Calculated properties

With r2SCAN+rVV10, we obtain for amorphous Sn38In36Ga26 oxide (remark: a learned potential made the glass; this method failed its lab check; its conductivities tend to be low) an AF thermal conductivity at 100 K of 0.429 W/(m·K), an AF thermal conductivity at 150 K of 0.571 W/(m·K), an AF thermal conductivity at 200 K of 0.671 W/(m·K), an AF thermal conductivity at 250 K of 0.741 W/(m·K), an AF thermal conductivity at 400 K of 0.851 W/(m·K) and an AF thermal conductivity at 500 K of 0.884 W/(m·K). With r2SCAN+rVV10, we obtain for glassy Ga-Ge-O (cation ratio Ga:Ge = 70:30) (remark: a learned potential made the glass; this method failed its lab check; its conductivities tend to be low) an AF thermal conductivity at 600 K of 0.899 W/(m·K). Calculations on glassy antimony-tellurium-selenium (23 at.% Sb, 39 at.% Te and 38 at.% Se) with r2SCAN+rVV10 (remark: a learned potential made the glass; this method failed its lab check; its conductivities tend to be low) yield an AF thermal conductivity at 100 K of 0.140 W/(m·K), an AF thermal conductivity at 150 K of 0.146 W/(m·K), an AF thermal conductivity at 200 K of 0.149 W/(m·K), an AF thermal conductivity at 250 K of 0.150 W/(m·K), an AF thermal conductivity at 400 K of 0.151 W/(m·K) and an AF thermal conductivity at 500 K of 0.151 W/(m·K). With r2SCAN+rVV10, we obtain for glassy IWO (In:W = 90:10) (remark: a learned potential made the glass; this method failed its lab check; its conductivities tend to be low) an AF thermal conductivity at 100 K of 0.424 W/(m·K), an AF thermal conductivity at 150 K of 0.554 W/(m·K), an AF thermal conductivity at 200 K of 0.643 W/(m·K), an AF thermal conductivity at 250 K of 0.703 W/(m·K), an AF thermal conductivity at 400 K of 0.795 W/(m·K) and an AF thermal conductivity at 500 K of 0.821 W/(m·K). Calculations on glassy Zr20.1Al9.3Si7.3Hf1.9O39.3N22.1 with r2SCAN+rVV10 (remark: a learned potential made the glass; this method failed its lab check; its conductivities tend to be low) yield an AF thermal conductivity at 100 K of 0.420 W/(m·K), an AF thermal conductivity at 150 K of 0.612 W/(m·K), an AF thermal conductivity at 200 K of 0.755 W/(m·K), an AF thermal conductivity at 250 K of 0.860 W/(m·K), an AF thermal conductivity at 400 K of 1.03 W/(m·K) and an AF thermal conductivity at 500 K of 1.09 W/(m·K). Calculations on glassy germanium-silicon-tellurium-selenium (6 at.% Ge, 10 at.% Si, 49 at.% Te and 35 at.% Se) with r2SCAN+rVV10 (remark: a learned potential made the glass; the alloy has partly unmixed; this method failed its lab check; its conductivities tend to be low) yield an AF thermal conductivity at 600 K of 0.123 W/(m·K). With r2SCAN+rVV10, we obtain for glassy germanium-tellurium-selenium (15 at.% Ge, 78 at.% Te and 7 at.% Se) (remark: a learned potential made the glass; this method failed its lab check; its conductivities tend to be low) an AF thermal conductivity at 600 K of 0.129 W/(m·K). With r2SCAN+rVV10, we obtain for glassy Si28.8Mg7La3.1O44.6N16.5 (remark: a learned potential made the glass; this method failed its lab check; its conductivities tend to be low) an AF thermal conductivity at 600 K of 1.17 W/(m·K). With r2SCAN+rVV10, we obtain for glassy Al-Si-Hf-O (cation ratio Al:Si:Hf = 46:38:16) (remark: a learned potential made the glass; this method failed its lab check; its conductivities tend to be low) an AF thermal conductivity at 600 K of 1.08 W/(m·K). Calculations on glassy germanium-antimony-tellurium-selenium (21 at.% Ge, 10 at.% Sb, 9 at.% Te and 60 at.% Se) with r2SCAN+rVV10 (remark: a learned potential made the glass; this method failed its lab check; its conductivities tend to be low) yield an AF thermal conductivity at 100 K of 0.122 W/(m·K), an AF thermal conductivity at 150 K of 0.129 W/(m·K), an AF thermal conductivity at 200 K of 0.132 W/(m·K), an AF thermal conductivity at 250 K of 0.134 W/(m·K), an AF thermal conductivity at 400 K of 0.135 W/(m·K) and an AF thermal conductivity at 500 K of 0.136 W/(m·K). With r2SCAN+rVV10, we obtain for glassy Zr-La-Si-Hf-O (cation ratio Zr:La:Si:Hf = 44:22:20:14) (remark: a learned potential made the glass; this method failed its lab check; its conductivities tend to be low) an AF thermal conductivity at 600 K of 0.905 W/(m·K). With r2SCAN+rVV10, we obtain for amorphous Ti65Zr35 oxide (remark: a learned potential made the glass; this method failed its lab check; its conductivities tend to be low) an AF thermal conductivity at 100 K of 0.505 W/(m·K), an AF thermal conductivity at 150 K of 0.744 W/(m·K), an AF thermal conductivity at 200 K of 0.919 W/(m·K), an AF thermal conductivity at 250 K of 1.04 W/(m·K), an AF thermal conductivity at 400 K of 1.24 W/(m·K) and an AF thermal conductivity at 500 K of 1.31 W/(m·K). With r2SCAN+rVV10, we obtain for amorphous La53Ti33Si14 oxide (remark: a learned potential made the glass; this method failed its lab check; its conductivities tend to be low) an AF thermal conductivity at 600 K of 0.839 W/(m·K). Calculations on glassy SiN0.695 (ρ = 2.867 g/cm³) with r2SCAN+rVV10 (remark: a learned potential made the glass; this method failed its lab check; its conductivities tend to be low) yield an AF thermal conductivity at 600 K of 1.23 W/(m·K). Calculations on glassy La23Al12.6Sr7.8O47.6N9.1 with r2SCAN+rVV10 (remark: a learned potential made the glass; this method failed its lab check; its conductivities tend to be low) yield an AF thermal conductivity at 600 K of 0.777 W/(m·K). Calculations on glassy Zn-In-Hf-Ge-O (cation ratio Zn:In:Hf:Ge = 40:28:18:14) with r2SCAN+rVV10 (remark: a learned potential made the glass; this method failed its lab check; its conductivities tend to be low) yield an AF thermal conductivity at 100 K of 0.420 W/(m·K), an AF thermal conductivity at 150 K of 0.550 W/(m·K), an AF thermal conductivity at 200 K of 0.639 W/(m·K), an AF thermal conductivity at 250 K of 0.701 W/(m·K), an AF thermal conductivity at 400 K of 0.797 W/(m·K) and an AF thermal conductivity at 500 K of 0.826 W/(m·K).